DFT results

crystal; symmetry; functional; volume [Å³ per atom]
divanadium phosphide (V₂P); Pnma, #62; rev-vdW-DF2; 12.6